DFT results

## Si-C cleavage by HF2⁻(aq) in Si(OH)3-CH2CH2SiH3 (cluster model for SiC or SiCO), direct reaction in 1 M etchant without forming an adduct, 3 extra explicit solvent waters
r2SCAN-D4/SMD//B3LYP-D4 results
remark: this method missed its lab check
complexation free energy at 25 °C (reactant complex minus separated reactants): 0.1 kJ mol⁻¹
Gibbs energy of the transition state relative to the separated reactants (Si-F forms, Si-C breaks and H transfer, 25 °C): 143.0 kJ/mol
relative free energy of the product complex (PC) at 25 °C, with the sum of the isolated reactants set to zero: -107.1 kJ mol⁻¹

## splitting of the silicon–chlorine bond of Si(SiH3)3–Cl (a cluster mimicking silicon etched with a halogen) by solvent water with assistance from NH3, 3 additional explicit water molecules, 1 M etchant, associative mechanism
r2SCAN-D4/SMD//B3LYP-D4 results
remark: this method missed its lab check
complexation free energy at 25 °C (reactant complex minus separated reactants): 25.9 kJ mol⁻¹
ΔG(INT) vs. separated reactants (adduct, 25 °C): 19.2 kJ mol⁻¹
relative free energy of the product complex (PC) at 25 °C, with the sum of the isolated reactants set to zero: -47.8 kJ mol⁻¹

## aqueous oxidation of the Si-Si bond of SiH(OSiH3)2-SiH3 (a cluster model of silicon's native oxide) by peracetic acid, stepwise oxidation mechanism, 3 additional explicit waters, etchant concentration 1 mol/L
LC-ωPBE-D3(BJ)/SMD//B3LYP-D4 results
remark: this method missed its lab check
complexation free energy at 25 °C (reactant complex minus separated reactants): 27.9 kJ mol⁻¹
Gibbs free energy of the first transition state (Si-O bond formation and 2 H transfers) relative to the separated reactants at 25 °C: 64.6 kJ mol⁻¹
ΔG(INT) vs. separated reactants (adduct, 25 °C): 66.9 kJ mol⁻¹
ΔG(TS2) vs. separated reactants (Si–O forming, Si–Si and O–O breaking, 2 H transfers, 25 °C): 97.7 kJ mol⁻¹
relative free energy of the product complex (PC) at 25 °C, with the sum of the isolated reactants set to zero: -521.7 kJ mol⁻¹

## aqueous cleavage of the Si-O bond of Si(CH3)3-OSi(OH)3 (a cluster model of a silylated oxide or low-k film) by water, pure water, 3 explicit water molecules added, direct reaction, no adduct formed
r2SCAN-D4/SMD//B3LYP-D4 results
remark: this method missed its lab check
complexation free energy at 25 °C (reactant complex minus separated reactants): 2.6 kJ mol⁻¹
ΔG‡ relative to separated reactants (Si-O forming, Si-O breaking, 3 H transfers, 25 °C): 146.2 kJ mol⁻¹
relative free energy of the product complex (PC) at 25 °C, with the sum of the isolated reactants set to zero: 17.8 kJ mol⁻¹

## H3PO4-promoted Si–N hydrolysis of the silicon nitride model cluster Si(NHSiH3)F2-NHSiH3 in water, 3 additional explicit water molecules, 1 M etchant, associative mechanism
ωB97M-V/SMD//B3LYP-D4 results
remark: this method missed its lab check
complexation free energy at 25 °C (reactant complex minus separated reactants): 29.1 kJ mol⁻¹
relative Gibbs energy of TS1 (Si-O formation, 25 °C, separated reactants taken as zero): 33.6 kJ mol⁻¹
Gibbs energy change from the separated reactants to the first intermediate (adduct) at 25 °C: 29.5 kJ mol⁻¹
G(TS2, 2 H transfers) − G(separated reactants) at 25 °C: 32.2 kJ mol⁻¹
relative free energy at 25 °C of the adduct formed as the second intermediate, with the sum of the isolated reactants set to zero: 0.1 kJ mol⁻¹
G(TS3, H transfer) − G(isolated reactants) at 25 °C: 39.4 kJ mol⁻¹

## the aqueous cleavage of the Si-O bond of Si(OH)2-O in the ring Si(OH)2O(Si(OH)2O)3 (a cluster model of SiO2) by HF with H3O⁺, 3 further explicit waters, etchant at 1 mol/L, its parts already together, associative path
r2SCAN-D4/SMD//B3LYP-D4 results
remark: this method missed its lab check
complexation free energy at 25 °C (reactant complex minus separated reactants): 1.2 kJ mol⁻¹
activation free energy ΔG‡ from the isolated reactants to TS1 at 25 °C (H transfer with formation of the Si-F bond): 39.9 kJ mol⁻¹
Gibbs energy change from the separated reactants to the first intermediate (adduct) at 25 °C: 20.2 kJ mol⁻¹
relative free energy at 25 °C of the adduct formed as the second intermediate, with the sum of the isolated reactants set to zero: 26.0 kJ mol⁻¹
G(TS3, H transfer) − G(isolated reactants) at 25 °C: 39.1 kJ mol⁻¹
Int3 adduct free energy vs. free reactants (25 °C): 33.6 kJ mol⁻¹

## the aqueous oxidation of the Ge-Sn bond of GeF3-SnH3 (a cluster model of GeSn) by H2O2, 3 further explicit waters, etchant at 1 mol/L, multistep oxidation
r2SCAN-D4/SMD//B3LYP-D4 results
remark: this method missed its lab check
complexation free energy at 25 °C (reactant complex minus separated reactants): 21.7 kJ mol⁻¹
Gibbs energy at 25 °C of intermediate 1 (bond not yet cleaved) with respect to the infinitely separated reactants: 25.7 kJ mol⁻¹
Gibbs energy of the second transition state relative to the separated reactants (Ge-O forms and Sn-O breaks, 25 °C): 34.3 kJ/mol
relative free energy at 25 °C of the adduct formed as the second intermediate, with the sum of the isolated reactants set to zero: 22.5 kJ mol⁻¹
Gibbs energy of the third transition state relative to the separated reactants (Sn-O forms, Ge-Sn breaks and Ge-O breaks, 25 °C): 71.0 kJ/mol
Gibbs energy of the third intermediate relative to the separated reactants (with the bond broken and nothing in its place, 25 °C): 24.8 kJ/mol

## solution-phase oxidation by ClO⁻ of the Si–Si linkage in SiH(SiH3)2–SiH3 (a cluster mimicking silicon, with water as solvent), oxidation in a single elementary step, 1 molar etchant, 3 more waters included explicitly
PBE0-D3(BJ)/SMD//B3LYP-D4 results
remark: this method missed its lab check
complexation free energy at 25 °C (reactant complex minus separated reactants): 42.1 kJ mol⁻¹
Gibbs energy of the transition state relative to the separated reactants (2 Si-O bonds form, Si-Si breaks and O-Cl breaks, 25 °C): 52.1 kJ/mol
relative free energy of the product complex (PC) at 25 °C, with the sum of the isolated reactants set to zero: -413.9 kJ mol⁻¹

## H3O⁺-mediated In–O bond hydrolysis in InF2(H2O)–OIn(OH)2(H2O) (In2O3 cluster model) in aqueous solution, reactants plus 3 explicit H2O, etchant conc. 1 M, hydrolysis route
r2SCAN-D4/SMD//B3LYP-D4 results
remark: this method missed its lab check; includes the metal's uptake of water; the metal may hold too few waters; forms with a further bridge, which can be much lower, were left out
complexation free energy at 25 °C (reactant complex minus separated reactants): -102.1 kJ mol⁻¹
Gibbs free energy of activation for In–O bond cleavage at 25 °C relative to the separated reactants: -54.1 kJ mol⁻¹
relative free energy of the product complex (PC) at 25 °C, with the sum of the isolated reactants set to zero: -64.2 kJ mol⁻¹

## Ta–O bond-breaking reaction of the Ta2O5 model cluster TaO(OH)2-OTaO(OH)2 with HO2⁻ (O–O bond retained) in water, 3 extra explicit H2O, [etchant] = 1 M, incoming ligand coordinates to the metal first
PBE0-D3(BJ)/SMD//B3LYP-D4 results
remark: this method missed its lab check; includes the metal's uptake of water; the metal may hold too few waters; forms with a further bridge, which can be much lower, were left out
complexation free energy at 25 °C (reactant complex minus separated reactants): -76.6 kJ mol⁻¹
Gibbs free energy of the first intermediate (bond intact, new non-water ligand on the metal) relative to the separated reactants at 25 °C: -90.7 kJ mol⁻¹
ΔG of the second intermediate vs. separated reactants (bond intact, new ligand other than H2O on the metal, 25 °C): -82.8 kJ mol⁻¹
G(TS3) − G(separated reactants) at 25 °C for forming the Ta–O bond with 2 H transfers: -88.0 kJ mol⁻¹
Gibbs energy ΔG at 25 °C of the third intermediate referenced to the separated reactants (uncleaved bond, new ligand other than water at the metal centre): -120.4 kJ mol⁻¹
relative free energy of the product complex (PC) at 25 °C, with the sum of the isolated reactants set to zero: -67.5 kJ mol⁻¹

## Si-O bond breaking by H2O2(aq), without O-O scission, in SiO2 modeled as a Si(OSiH3)3-OH cluster, 3 additional explicit water molecules, 1 M etchant, associative mechanism
r2SCAN-D4/SMD//B3LYP-D4 results
remark: this method missed its lab check
complexation free energy at 25 °C (reactant complex minus separated reactants): 17.6 kJ mol⁻¹
Gibbs free energy of the first transition state (Si-O bond formation and 3 H transfers) relative to the separated reactants at 25 °C: 69.2 kJ mol⁻¹
ΔG(INT) vs. separated reactants (adduct, 25 °C): 61.6 kJ mol⁻¹
Gibbs free energy of TS2 (Si–O bond cleavage) relative to the separated reactants at 25 °C: 74.5 kJ mol⁻¹
relative free energy of the product complex (PC) at 25 °C, with the sum of the isolated reactants set to zero: 35.0 kJ mol⁻¹

## aqueous cleavage of the Si-H bond of Si(OSiH3)3-H (a cluster model of silicon's native oxide) by HF with acetic acid, extra explicit H2O: 3, etchant: 1 mol/L, preassociated, mechanism: associative
r2SCAN-D4/SMD//B3LYP-D4 results
remark: this method missed its lab check
complexation free energy at 25 °C (reactant complex minus separated reactants): 31.4 kJ mol⁻¹
relative Gibbs energy of TS1 (Si-F formation, 25 °C, separated reactants taken as zero): 55.3 kJ mol⁻¹
ΔG(INT) vs. separated reactants (adduct, 25 °C): 42.0 kJ mol⁻¹
Gibbs free energy of TS2 (Si–H bond cleavage with H transfer) relative to the separated reactants at 25 °C: 63.7 kJ mol⁻¹
relative free energy of the product complex (PC) at 25 °C, with the sum of the isolated reactants set to zero: -70.7 kJ mol⁻¹

## aqueous reaction Ge(OH)3-OH + HCl (Ge-O bond cleavage), extra explicit H2O: 3, etchant: 1 mol/L, preassociated, mechanism: associative
ωB97M-V/SMD//B3LYP-D4 results
remark: this method missed its lab check
complexation free energy at 25 °C (reactant complex minus separated reactants): 11.1 kJ mol⁻¹
relative Gibbs energy of TS1 (Ge-Cl formation, 25 °C, separated reactants taken as zero): 25.0 kJ mol⁻¹
Gibbs energy change from the separated reactants to the first intermediate (adduct) at 25 °C: 19.1 kJ mol⁻¹
relative free energy at 25 °C of the adduct formed as the second intermediate, with the sum of the isolated reactants set to zero: 3.6 kJ mol⁻¹
Gibbs energy ΔG of the Ge–O bond-breaking transition state TS3 at 25 °C referenced to infinitely separated reactants: 18.4 kJ mol⁻¹
relative free energy of the product complex (PC) at 25 °C, with the sum of the isolated reactants set to zero: 4.0 kJ mol⁻¹

## OH⁻-induced Si–Si bond breaking in water at a SiF-Si vertex of the H-passivated Si10 cage mimicking Si(111), 3 additional explicit water molecules, 1 M etchant, associative mechanism
r2SCAN-D4/SMD//B3LYP-D4 results
remark: this method missed its lab check
complexation free energy at 25 °C (reactant complex minus separated reactants): 29.7 kJ mol⁻¹
relative Gibbs energy of TS1 (Si-O formation, 25 °C, separated reactants taken as zero): 45.8 kJ mol⁻¹
Gibbs energy change from the separated reactants to the first intermediate (adduct) at 25 °C: -14.5 kJ mol⁻¹
G(INT2) − G(separated reactants) at 25 °C (bond broken, new group on the center): 4.2 kJ mol⁻¹
G(TS3, H transfer) − G(isolated reactants) at 25 °C: 4.5 kJ mol⁻¹
relative free energy of the product complex (PC) at 25 °C, with the sum of the isolated reactants set to zero: -83.4 kJ mol⁻¹

## HF2⁻-mediated Zr–O bond scission in the ZrO2 model cluster Zr(OH)3-OZr(OH)3 in water, 3 extra explicit H2O, [etchant] = 1 M, incoming ligand coordinates to the metal first
ωB97M-V/SMD//B3LYP-D4 results
remark: this method missed its lab check; includes the metal's uptake of water; the metal may hold too few waters; forms with a further bridge, which can be much lower, were left out
complexation free energy at 25 °C (reactant complex minus separated reactants): -26.6 kJ mol⁻¹
relative Gibbs energy of TS1 (Zr-F formation, 25 °C, separated reactants taken as zero): -13.3 kJ mol⁻¹
Gibbs free energy of the first intermediate (bond intact, new non-water ligand on the metal) relative to the separated reactants at 25 °C: -97.1 kJ mol⁻¹
Gibbs free energy of TS2 (Zr–F bond formation) relative to the separated reactants at 25 °C: -52.6 kJ mol⁻¹
ΔG of the second intermediate vs. separated reactants (bond intact, new ligand other than H2O on the metal, 25 °C): -123.6 kJ mol⁻¹
G_rel of the 3rd TS (2 H transfers, T = 25 °C, separated reactants as reference): -84.9 kJ mol⁻¹

## the aqueous cleavage of the Si-H bond of SiH(SiH3)2-H (a cluster model of silicon) by OH⁻ with N(CH3)4⁺, 3 further explicit waters, etchant at 1 mol/L, its parts already together, associative path
ωB97M-V/SMD//B3LYP-D4 results
remark: this method missed its lab check
complexation free energy at 25 °C (reactant complex minus separated reactants): 24.0 kJ mol⁻¹
relative Gibbs energy of TS1 (Si-O formation, 25 °C, separated reactants taken as zero): 45.4 kJ mol⁻¹
Gibbs energy change from the separated reactants to the first intermediate (adduct) at 25 °C: 29.9 kJ mol⁻¹
G(INT2) − G(separated reactants) at 25 °C (bond broken, new group on the center): 52.5 kJ mol⁻¹
relative free energy of the product complex (PC) at 25 °C, with the sum of the isolated reactants set to zero: -52.1 kJ mol⁻¹

## aqueous cleavage of the Sb-O bond of Sb(OH)2-OSb(OH)2 (a cluster model of the native oxide of a III-V compound of Sb) by HF with H3O⁺, extra explicit H2O: 3, etchant: 1 mol/L, preassociated, mechanism: associative
PBE0-D3(BJ)/SMD//B3LYP-D4 results
remark: this method missed its lab check
complexation free energy at 25 °C (reactant complex minus separated reactants): 0.0 kJ mol⁻¹
Gibbs energy change from the separated reactants to the first intermediate (adduct) at 25 °C: -19.3 kJ mol⁻¹
relative free energy at 25 °C of the adduct formed as the second intermediate, with the sum of the isolated reactants set to zero: -10.9 kJ mol⁻¹
relative free energy of the product complex (PC) at 25 °C, with the sum of the isolated reactants set to zero: -17.1 kJ mol⁻¹

## the aqueous cleavage of the Si-N bond of Si(NH2)2F-NHSiH3 (a cluster model of silicon nitride) by acid hydrolysis with H3O⁺, 4 further explicit waters, etchant at 1 mol/L, associative path
PBE0-D3(BJ)/SMD//B3LYP-D4 results
remark: this method missed its lab check
complexation free energy at 25 °C (reactant complex minus separated reactants): -7.3 kJ mol⁻¹
relative Gibbs energy of TS1 (Si-O formation, 25 °C, separated reactants taken as zero): 15.4 kJ mol⁻¹
Gibbs energy change from the separated reactants to the first intermediate (adduct) at 25 °C: -19.4 kJ mol⁻¹
G(TS3, H transfer) − G(isolated reactants) at 25 °C: -24.3 kJ mol⁻¹
Int3 adduct free energy vs. free reactants (25 °C): -49.3 kJ mol⁻¹
Gibbs free energy change at 25 °C on going from the separated reactants to transition state 4 (breaking of the Si-N bond): -19.0 kJ mol⁻¹

## HCl-mediated Ga–P bond scission in the GaP model cluster GaCl2(H2O)-PH2 in water, 3 more waters included explicitly, 1 mol dm⁻³ etchant with its components already associated, metal first takes up the new ligand
LC-ωPBE-D3(BJ)/SMD//B3LYP-D4 results
remark: this method missed its lab check; includes the metal's uptake of water; the metal may hold too few waters
complexation free energy at 25 °C (reactant complex minus separated reactants): 5.5 kJ mol⁻¹
ΔG‡ of the first step (H transfer) measured from the separated reactants at 25 °C: 22.9 kJ mol⁻¹
Gibbs energy of the first intermediate relative to the separated reactants (with the bond whole and no new group other than water on the metal, 25 °C): -7.3 kJ/mol
Gibbs free energy of TS2 (Ga–Cl bond formation) relative to the separated reactants at 25 °C: 10.8 kJ mol⁻¹
ΔG of the second intermediate vs. separated reactants (bond intact, new ligand other than H2O on the metal, 25 °C): -25.1 kJ mol⁻¹
relative free energy of the product complex (PC) at 25 °C, with the sum of the isolated reactants set to zero: -42.0 kJ mol⁻¹

## aqueous cleavage of the Si-O bond of Si(OH)3-OH by OH⁻, 3 additional explicit water molecules, 1 M etchant, associative mechanism
LC-ωPBE-D3(BJ)/SMD//B3LYP-D4 results
remark: this method missed its lab check
complexation free energy at 25 °C (reactant complex minus separated reactants): -1.6 kJ mol⁻¹
relative Gibbs energy of TS1 (Si-O formation, 25 °C, separated reactants taken as zero): 48.3 kJ mol⁻¹
ΔG(INT) vs. separated reactants (adduct, 25 °C): 18.9 kJ mol⁻¹
Gibbs free energy of TS2 (Si–O bond cleavage) relative to the separated reactants at 25 °C: 46.1 kJ mol⁻¹
relative free energy of the product complex (PC) at 25 °C, with the sum of the isolated reactants set to zero: -6.2 kJ mol⁻¹

## aqueous W-O scission with Cl⁻ as the etching species (WO2(OH)-OWO2OH cluster for WO3), 3 extra explicit H2O, [etchant] = 1 M, incoming ligand coordinates to the metal first
ωB97M-V/SMD//B3LYP-D4 results
remark: this method missed its lab check; includes the metal's uptake of water; the metal may hold too few waters; forms with a further bridge, which can be much lower, were left out
complexation free energy at 25 °C (reactant complex minus separated reactants): -11.3 kJ mol⁻¹
relative Gibbs energy of TS1 (W-Cl formation, 25 °C, separated reactants taken as zero): 4.0 kJ mol⁻¹
Gibbs free energy of the first intermediate (bond intact, new non-water ligand on the metal) relative to the separated reactants at 25 °C: -33.8 kJ mol⁻¹
TS2 free energy referenced to the free reactants (H-transfer step, T = 25 °C): 0.2 kJ mol⁻¹
ΔG of the second intermediate vs. separated reactants (bond intact, new ligand other than H2O on the metal, 25 °C): -2.1 kJ mol⁻¹
Gibbs energy ΔG of the W–O bond-breaking transition state TS3 at 25 °C referenced to infinitely separated reactants: 9.4 kJ mol⁻¹

## H3O⁺-assisted Si–O bond cleavage by HF in the low-k organosilicate cluster model Si(CH3)2F-OSiH3 in aqueous solution, adduct-free direct pathway, 1 M etchant as a preformed complex, 3 added explicit waters
ωB97M-V/C-PCM//B3LYP-D4 results
remark: this method missed its lab check
complexation free energy at 25 °C (reactant complex minus separated reactants): 35.3 kJ mol⁻¹
Gibbs free energy of the transition state (Si–F formation, Si–O cleavage, 3 H transfers) relative to the separated reactants at 25 °C: 100.4 kJ mol⁻¹
relative free energy of the product complex (PC) at 25 °C, with the sum of the isolated reactants set to zero: 21.6 kJ mol⁻¹

## oxidation of the Si–C bond in low-k OSG (modeled as a SiF3-CH3 cluster) by H2O2 in water, stepwise oxidation mechanism, 3 additional explicit waters, etchant concentration 1 mol/L
r2SCAN-D4/SMD//B3LYP-D4 results
remark: this method missed its lab check
complexation free energy at 25 °C (reactant complex minus separated reactants): 27.1 kJ mol⁻¹
ΔG(INT) vs. separated reactants (adduct, 25 °C): 41.4 kJ mol⁻¹
Gibbs energy of the second transition state relative to the separated reactants (C-O forms, Si-C breaks and O-O breaks, 25 °C): 79.5 kJ/mol
relative free energy of the product complex (PC) at 25 °C, with the sum of the isolated reactants set to zero: -316.1 kJ mol⁻¹

## aqueous cleavage of the Si-C bond of Si(OH)3-CH2Cl (a cluster model of a low-k film, as made or after a plasma) by acid hydrolysis with H3O⁺, direct reaction in 1 M etchant without forming an adduct, 3 extra explicit solvent waters
DLPNO-CCSD(T)/CBS//B3LYP-D4 plus ωB97M-V/SMD solvation results
remark: this method missed its lab check; probably too high, as the hydronium must stay beside the bond
complexation free energy at 25 °C (reactant complex minus separated reactants): 31.4 kJ mol⁻¹
Gibbs energy of the transition state relative to the separated reactants (Si-O forms, Si-C breaks and 2 H transfers, 25 °C): 206.8 kJ/mol
relative free energy of the product complex (PC) at 25 °C, with the sum of the isolated reactants set to zero: -49.9 kJ mol⁻¹

## aqueous cleavage of the Ti-N bond of Ti(OOH)(OH)2-NHTi(OH)3 (a cluster model of titanium nitride in peroxide) by H2O2 (keeping its O-O bond), 3 extra explicit H2O, [etchant] = 1 M, incoming ligand coordinates to the metal first
r2SCAN-D4/SMD//B3LYP-D4 results
remark: this method missed its lab check; includes the metal's uptake of water; the metal may hold too few waters; forms with a further bridge, which can be much lower, were left out
complexation free energy at 25 °C (reactant complex minus separated reactants): 1.9 kJ mol⁻¹
relative Gibbs energy of TS1 (Ti-O formation, 25 °C, separated reactants taken as zero): 13.8 kJ mol⁻¹
ΔG of the intermediate vs. separated reactants (bond intact, new ligand other than H2O on the metal, 25 °C): -3.0 kJ mol⁻¹
Gibbs free energy of TS2 (Ti–N bond cleavage) relative to the separated reactants at 25 °C: 58.4 kJ mol⁻¹
relative free energy of the product complex (PC) at 25 °C, with the sum of the isolated reactants set to zero: -75.1 kJ mol⁻¹

## the aqueous cleavage of the Si-N bond of Si(OSiH3)2(NH2)-NHSiH3 (a cluster model of silicon oxynitride) by H3PO4, 3 further explicit waters, etchant at 1 mol/L, associative path
PBE0-D3(BJ)/SMD//B3LYP-D4 results
remark: this method missed its lab check
complexation free energy at 25 °C (reactant complex minus separated reactants): -1.9 kJ mol⁻¹
relative Gibbs energy of TS1 (Si-O formation, 25 °C, separated reactants taken as zero): 22.1 kJ mol⁻¹
Gibbs energy change from the separated reactants to the first intermediate (adduct) at 25 °C: -9.6 kJ mol⁻¹
G(TS2, 2 H transfers) − G(separated reactants) at 25 °C: 5.6 kJ mol⁻¹
relative free energy at 25 °C of the adduct formed as the second intermediate, with the sum of the isolated reactants set to zero: -19.7 kJ mol⁻¹
Gibbs energy ΔG of the Si–N bond-breaking transition state TS3 at 25 °C referenced to infinitely separated reactants: -4.8 kJ mol⁻¹

## the aqueous oxidation of the Si-Ge bond of Si(OH)3-GeH3 (a cluster model of SiGe) by H2O2, 3 further explicit waters, etchant at 1 mol/L, multistep oxidation
LC-ωPBE-D3(BJ)/SMD//B3LYP-D4 results
remark: this method missed its lab check
complexation free energy at 25 °C (reactant complex minus separated reactants): 23.5 kJ mol⁻¹
ΔG(INT) vs. separated reactants (adduct, 25 °C): 79.2 kJ mol⁻¹
Gibbs energy of the second transition state relative to the separated reactants (Ge-O forms, Si-Ge breaks, O-O breaks and 2 H transfers, 25 °C): 113.7 kJ/mol
relative free energy of the product complex (PC) at 25 °C, with the sum of the isolated reactants set to zero: -447.2 kJ mol⁻¹

## Ge–O bond breaking by HF(aq) in the oxide of SiGe modeled as a Ge(OH)3-OSi(OH)3 cluster, 3 additional explicit water molecules, 1 M etchant, associative mechanism
r2SCAN-D4/SMD//B3LYP-D4 results
remark: this method missed its lab check
complexation free energy at 25 °C (reactant complex minus separated reactants): 0.8 kJ mol⁻¹
relative Gibbs energy of TS1 (Ge-F formation, 25 °C, separated reactants taken as zero): 19.7 kJ mol⁻¹
Gibbs energy change from the separated reactants to the first intermediate (adduct) at 25 °C: -0.7 kJ mol⁻¹
TS2 free energy referenced to the free reactants (H-transfer step, T = 25 °C): 2.5 kJ mol⁻¹
relative free energy at 25 °C of the adduct formed as the second intermediate, with the sum of the isolated reactants set to zero: 5.9 kJ mol⁻¹
Gibbs energy ΔG of the Ge–O bond-breaking transition state TS3 at 25 °C referenced to infinitely separated reactants: 17.1 kJ mol⁻¹

## Si-H scission by HF (aq., SiH2(SiH3)-H cluster for Si), direct reaction in 1 M etchant without forming an adduct, 3 extra explicit solvent waters
r2SCAN-D4/SMD//B3LYP-D4 results
remark: this method missed its lab check
complexation free energy at 25 °C (reactant complex minus separated reactants): 27.4 kJ mol⁻¹
ΔG‡ vs. separated reactants (Si–F formation, Si–H cleavage, 4 H transfers, 25 °C): 76.4 kJ mol⁻¹
relative free energy of the product complex (PC) at 25 °C, with the sum of the isolated reactants set to zero: -33.5 kJ mol⁻¹

## hydrolysis of the Si–N bond in the SiCN cluster model Si(CH2SiH3)(OH)2-NHSiH3 by H2O in aqueous solution, pure water, 3 explicit water molecules added, direct reaction, no adduct formed
LC-ωPBE-D3(BJ)/SMD//B3LYP-D4 results
remark: this method missed its lab check
complexation free energy at 25 °C (reactant complex minus separated reactants): 15.3 kJ mol⁻¹
Gibbs free energy of the transition state (Si–O formation, Si–N cleavage, 3 H transfers) relative to the separated reactants at 25 °C: 95.5 kJ mol⁻¹
relative free energy of the product complex (PC) at 25 °C, with the sum of the isolated reactants set to zero: -16.9 kJ mol⁻¹

## aqueous cleavage of the Si-C bond of Si(OH)3-CH=CH2 (a cluster model of a low-k film, as made or after a plasma) by acid hydrolysis with H3O⁺, direct reaction in 1 M etchant without forming an adduct, 3 extra explicit solvent waters
r2SCAN-D4/SMD//B3LYP-D4 results
remark: this method missed its lab check; probably too high, as the hydronium must stay beside the bond
complexation free energy at 25 °C (reactant complex minus separated reactants): 21.0 kJ mol⁻¹
ΔG‡ of the first step (H transfer) measured from the separated reactants at 25 °C: 116.5 kJ mol⁻¹
G_rel (intermediate, scissile bond intact, 25 °C, zero at separated reactants): 79.5 kJ mol⁻¹
Gibbs energy of the second transition state relative to the separated reactants (Si-O forms and Si-C breaks, 25 °C): 88.5 kJ/mol
relative free energy of the product complex (PC) at 25 °C, with the sum of the isolated reactants set to zero: -61.2 kJ mol⁻¹

## hydrolysis of the Al–O bond in the Al2O3 cluster model Al(OH)2(H2O)-OAl(OH)2(H2O) by H2O in aqueous solution, model with 3 extra explicit waters, bond hydrolysis in pure water
DLPNO-CCSD(T)/CBS//B3LYP-D4 plus ωB97M-V/SMD solvation results
remark: this method missed its lab check; includes the metal's uptake of water; the metal may hold too few waters; forms with a further bridge, which can be much lower, were left out
complexation free energy at 25 °C (reactant complex minus separated reactants): -7.3 kJ mol⁻¹
Gibbs free energy of activation for Al–O bond cleavage at 25 °C relative to the separated reactants: 31.1 kJ mol⁻¹
relative free energy of the product complex (PC) at 25 °C, with the sum of the isolated reactants set to zero: 9.8 kJ mol⁻¹